formula; symmetry; system; method; remark; result; experiment
germanium-I; -; Li interstitial; r²SCAN with HSE06 band edges + a hydrogenic model with r²SCAN's band mass; "an unsure finite-size correction; a lower state may be missing; spin-orbit coupling matters here, and is left out; too shallow, from the light mass at Γ; this method missed its lab check"; "(+/0) CTL above the VBM 0.76 eV; (+/0) CTL below the CBM 0.00 eV"; Ge (Fd-3m): defect level below the conduction band = 0.0093 eV (for Li, donor, interstitial, dilute limit)
β-Si3N4; P63/m; C on Si's site next to interstitial H, net spin 1 μB at charge 0 and 0 μB at charge -1, in a metastable form at charge -1; r2SCAN meta-GGA; "one charge is never the lowest (negative U); it has rearranged away from the named sites; this method missed its lab check"; "(0/-) CTL above the VBM 3.16 eV; (0/-) CTL below the CBM 1.82 eV"; -
Sc substitutional at the Mo site of freestanding single-layer 2H-MoSe2; -; -; rev-vdW-DF2; such values missed their lab check; "(-/2-) CTL above the VBM 1.47 eV; (-/2-) CTL below the CBM 0.02 eV; Fermi-level position of the -1/-2 charge-state transition, with the vacuum level as zero -4.06 eV"; -
h-BN; P63/mmc; interstitial Ru; G₀W₀@r²SCAN + r²SCAN+rVV10 relaxation energies; "a lower state may be missing; less sure for a partly filled d or f shell; the host's gap may be too narrow; not converged with the cell's size; not checked against measurements"; (-/2-) CTL above the VBM 5.45 eV; -
Re_W–H_ad defect pair in a free-standing trigonal-prismatic (2H) WSe2 monolayer; -; -; r²SCAN+rVV10; "the same atoms are lower as another defect; such values missed their lab check"; "(0/-) CTL above the VBM 1.98 eV; (0/-) CTL below the CBM -0.28 eV; Fermi-level position of the 0/-1 charge-state transition, with the vacuum level as zero -3.37 eV"; -
an extra Al atom in hydrogenated amorphous silicon carbonitride (SiCN:H) with 21% H; -; mean over cells' lowest sites; DD-PBE0 on r²SCAN geometries; "not checked against measurements; the glass is a bond-switching model; the guest binds to a flaw of the glass in some cells"; (3+/+) CTL above the VBM 0.86 eV; -
Cr on Mo's site in free-standing monolayer MoSi2N4; -; -; r²SCAN+rVV10; such values missed their lab check; "(0/-) CTL above the VBM 1.92 eV; (0/-) CTL below the CBM -0.02 eV; Fermi-level position of the 0/-1 charge-state transition, with the vacuum level as zero -3.55 eV"; -
monoclinic As2Se3; P21/c; Mg on As's site, on the 4e site with 3 Se neighbours at a mean 2.42 Å; DD-RSH-CAM; "a charge may not be stable; this method missed its lab check"; "(3+/+) CTL above the VBM 0.20 eV; (3+/+) CTL below the CBM 1.98 eV"; -
rutile magnesium fluoride; P42/mnm; Sn on the Mg site; DD-RSH-CAM; the host's gap may be too wide; "(2+/0) CTL above the VBM 8.05 eV; (2+/0) CTL below the CBM 6.15 eV; (0/-) CTL above the VBM 12.18 eV; (0/-) CTL below the CBM 2.02 eV; (-/2-) CTL above the VBM 12.91 eV; (-/2-) CTL below the CBM 1.30 eV"; -
MgO; Fm-3m; interstitial H; HSE06 hybrid DFT; the host's gap may be too narrow; "(+/-) CTL above the VBM 4.84 eV; (+/-) CTL below the CBM 1.70 eV"; -
diamond cubic silicon; Fd-3m; Ta interstitial, in its lowest form at each charge; DD-r²SCAN; the spin is unsure; "(+/0) CTL above the VBM 0.57 eV; pressure coefficient of the (+1/0) transition level relative to the valence band maximum -15 meV/GPa; d(EC − ET)/dp, +1/0 level -2 meV/GPa"; Si (Fd-3m): defect level below the conduction band = 0.58 eV (for Ta, donor, interstitial)
HZO (HfZrO4); P-1; Li interstitial, an ordered alloy; r²SCAN with HSE06 band edges + a polaron self-interaction correction; "a lower state may be missing; the host's gap may be too narrow"; "(+/0) CTL above the VBM 4.88 eV; (+/0) CTL below the CBM 0.50 eV"; -